Formula, Space group, System, Theory, Remark, top zone-centre optical mode [cm⁻¹]
GaZnInO4, "R3m, No. 160", -, DFT-PBEsol, without LO-TO splitting, 626
chalcopyrite ZnSnAs2, -, -, PET-OMat-S (machine-learned potential), without LO-TO splitting, 225
CaF2-type CoSi2, -, -3% [111] uniaxial strain, DFT-PBEsol, without LO-TO splitting, 368
Cu2AlGaS4, "I-4, No. 82", -, DFT-PBE, without LO-TO splitting, 416